Computed values

At the r2SCAN+U level, tetragonal Sr2NdCu2NbO8 (space group I4/mcm, no. 140) shows a mean atoms-in-molecules (AIM) charge on Sr of 1.64 e, a mean atoms-in-molecules (AIM) charge on Nd of 2.18 e, a mean atoms-in-molecules (AIM) charge on Cu of 1.11 e, a mean atoms-in-molecules (AIM) charge on Nb of 2.86 e and a mean atoms-in-molecules (AIM) charge on O of -1.32 e.

At the r2SCAN meta-GGA level, AgZnAl2 (space group R-3m) shows an elastic tensor component C11 of 122 GPa, an elastic tensor component C12 of 76.4 GPa, an elastic tensor component C13 of 70.2 GPa, an elastic tensor component C33 of 186 GPa, an elastic tensor component C44 of 52.8 GPa and an elastic tensor component C14 of -7.1 GPa.